DFT results

Calculations on tetragonal ordered NbW0.8Mo0.2(101) [P4/mmm] (t_film = 6.3 Å) with r²SCAN yield a specific surface energy of 3.4 J/m^2. Calculations on Bi(Ge) in chalcopyrite zinc germanium arsenide [I-42d] (1 in every 8 substituted) with GGA-PBEsol yield an energy of substitution of 1.2 eV. When ZnS (P63mc) is measured, the band gap is 3.91 eV (2H, 2 K, gap at Gamma). With HSE12s, we obtain for hexagonal zinc(II) sulfide a calculated maximum gap around the Fermi energy of 3.516 eV and a calculated HOMO-LUMO gap of 3.516 eV. With r²SCAN+D3(BJ), we obtain for monoclinic CNSc4(010) [C2/m] (t_film = 9.7 Å) a near-Fermi-level density of states (DOS, window half-width ≈ 0.2 eV) of 0.745 states/eV per atom. Calculations on a neutral O vacancy (site 8 of 8) in SrCa3Sn4O12 [Pm] (40-atom cell) with HSE06 yield a maximum host-atom displacement of 0.220 angstrom. With r²SCAN, we obtain for a neutral Al-on-Cu antisite in Cu2ZnAlTe4 [I-42m] (32-atom cell) a mean outward NN displacement Δr around the defect of 0.070 angstrom and a maximum host-atom displacement of 0.084 angstrom. Calculations on neutral V(Sc) (12-fold site) in hexagonal Bi2RuSc6 [P-62m] (supercell of 27 atoms) with HSE06 yield a near-Fermi-level density of states (DOS, window half-width ≈ 0.4 eV) of 0.606 states/eV per atom. Calculations on Hg(Ga) (site 2 of 3) in orthorhombic AlGa3P2Sb2 [Pmm2] (dopant: Hg, 8.33%) with r²SCAN yield an a of 4.056 angstrom, a b-axis lattice constant of 4.118 angstrom, a unit-cell parameter c of 11.80 angstrom, an average distance from the dopant site to its 4 nearest neighbors of 2.635 angstrom and a ΔV_atom/V_atom of 0.991 %. With r²SCAN, we obtain for W substituting for Nb (next to 3 C and 3 N) in TaNb2CN2 [P-6m2] (1 in 16) an energy of substitution of 1.5 eV. With GGA-PBEsol, we obtain for the (110) surface of Y2TeSe [P4mm] (8.7 Å film) a calculated band gap of 0.0 eV. Calculations on neutral C(i) in trigonal AuBiCuIn [P3m1] (supercell of 36 atoms) with r²SCAN yield a near-Fermi-level density of states (DOS, window half-width ≈ 0.4 eV) of 0.353 states/eV per atom. Calculations on neutral Se(As) in monoclinic AsFrSe3 [P2_1] (supercell of 30 atoms) with HLE17 yield a total magnetization of the cell of 1.002 Bohr magnetons and a largest atomic spin magnetic moment of 0.246 Bohr magnetons. Calculations on Mo(Ta) in cubic Co2Ta [Fd-3m] (1 in every 8 substituted) with HSE06 (remark: doubtful: the cells may be in different spin or electronic states, so their differences needn't come from the stated change) yield a near-Fermi-level density of states (DOS, window half-width ≈ 0.4 eV) of 0.512 states/eV per atom, a spin polarisation in the vicinity of the Fermi level of 21.38 %, a total magnetization of the cell of 33.33 Bohr magnetons and a largest atomic spin magnetic moment of 2.154 Bohr magnetons. With HSE06, we obtain for Ni(Pd) (next to 4 Cu, 5 Pd and 3 Y) in orthorhombic Cu5Pd5Y2 [Pmmm] (1 in every 10 substituted) a near-Fermi-level density of states (DOS, window half-width ≈ 0.4 eV) of 0.266 states/eV per atom. Calculations on the (11-20) surface of CuPbF6 [R-3] (10.8 Å film) with MS-PBEl yield a calculated band gap of 0.6 eV. With vdW-DF2, we obtain for Sn substituting for Ga in Sr2Ni9Ga [Cmmm] (1 in 4) a near-Fermi-level density of states (DOS, window half-width ≈ 0.4 eV) of 1.252 states/eV per atom, a spin polarisation in the vicinity of the Fermi level of -13.26 %, a total magnetization of the cell of 4.609 Bohr magnetons and a largest atomic spin magnetic moment of 0.262 Bohr magnetons.